Task: estimate the PBEsol result for Co4Ag in I4/m (in the unit cell of RhCo4).
Answer: average nearest-neighbor distance 2.401 Å and mean distance between the silver site and the 12 closest atoms 2.536 Å

Task: estimate the r2SCAN result for Ni8Pd2CoMn in P-1 (ε_biax = +2.4% in the (001) plane, all other strains zero).
Answer: average nearest-neighbor distance 2.483 Å and longest Pd–X distance (X = first-shell neighbor) 2.679 Å

Task: estimate the r2SCAN result for MoHfN2 in P-6m2 (ε_biax = -2.25% in the (10-10) plane, all other strains zero).
Answer: average nearest-neighbor distance 2.157 Å, shortest N–neighbor distance in the first coordination shell 2.111 Å and longest N–X distance (X = first-shell neighbor) 2.311 Å

Task: estimate the PBEsol result for IrRb4S4 in C2/m (in the unit cell of Cs4IrS4).
Answer: average nearest-neighbor distance 2.783 Å and mean first-shell distance ⟨R⟩ for the Rb site 3.800 Å

Task: estimate the r2SCAN result for Cu2Pd5Cr in I4/mmm (in the unit cell of CrNi5Cu2).
Answer: average nearest-neighbor distance 2.448 Å and mean distance between the palladium site and the 12 closest atoms 2.500 Å

Task: estimate the r2SCAN result for CuPd2CaSrGe3 in P1 (+2% axial strain along [001] at fixed cross-section).
Answer: average nearest-neighbor distance 2.656 Å, shortest Cu–neighbor distance in the first coordination shell 2.404 Å and longest Cu–X distance (X = first-shell neighbor) 2.449 Å

Task: estimate the HSE06+D3 result for C10H8Br2F2Sb2Pt in P-1 (ε_biax = +2% in the (100) plane, all other strains zero).
Answer: average nearest-neighbor distance 1.356 Å, shortest C–neighbor distance in the first coordination shell 1.080 Å and longest C–X distance (X = first-shell neighbor) 1.399 Å

Q: What does r2SCAN give for Co2Ni13 in C2/m (in the unit cell of Fe13Co2)?
A: The average nearest-neighbor distance is 2.456 Å and the mean distance between the nickel site and the 8 closest atoms is 2.469 Å.